Simulation summary

Task: estimate the rev-vdW-DF2 result for the band of the Si-O stretch of OH bonded to Si (the lower in wavenumber of 2 such; one mode per cell) at the reacting site after the step O-H* + SiMe3(NC4H8) → O-SiMe2(NC4H8)* + CH4 on amorphous SiO2 with 4.1 OH per nm² (1.5 nm² cell) (remark: not checked against measurements; one small patch, and a learned potential made the glass; the product may have lower forms).
Answer: I_IR per cell (E ⊥ surface) 6.8 km/mol

Task: estimate the PBEsol result for the band of the bend of CH bonded to two C (mixed with the skeletal bend at C bonded to two C and Si; the 8th highest in wavenumber of 9 such; one mode per cell) at the reacting site after the step N-H* + SiPh(OMe)3 → N-SiPh(OMe)2* + MeOH on β-Si3N4(0001) with 6.0 NH2 and 6.0 NH per nm² (1.5 nm² cell) (remark: not checked against measurements; the product may have lower forms; rough, from few k-points).
Answer: IR intensity per cell summed over both in-plane directions 28 km/mol